DFT results

formula, space group, system, theory, remark, isotropic ²⁹Si hyperfine coupling a [MHz], axial ²⁹Si hyperfine coupling b (A∥ = a + 2b) [MHz]
silicon-I, -, "interstitial Ca atom (Ca(i)), charge +1, spin 1/2, about C3v symmetry, nucleus: Si with 4 Si at 2.35 to 2.36 Å, 4.56 Å from the atom with the most spin, mean of 3 alike", DD-PBE0 on HSE06 geometries, probably depends on the cell's size; the isotropic part lacks core polarization, -32.5, 0.14
β-silicon nitride, "P63/m, #176", "C-C pair (CN–CSi), charge 0, spin 1/2, on the N site with 3 Si at a mean 1.73 Å, about Cs symmetry, nucleus: Si with 3 N at 1.72 to 1.75 Å and 1 C at 1.86 Å, 1.86 Å from the atom with the most spin", r2SCAN on HSE06 geometries, the isotropic part lacks core polarization, 40.7, -1.72
3C-silicon carbide, -, "interstitial N atom (N(i)), 3C polytype, charge +2, spin 1/2, about C2v symmetry, nucleus: Si with 4 C at 1.84 to 1.89 Å, 2.65 Å from the atom with the most spin, mean of 2 alike", PBEsol on HSE06 geometries, the isotropic part lacks core polarization, -49.5, -13.4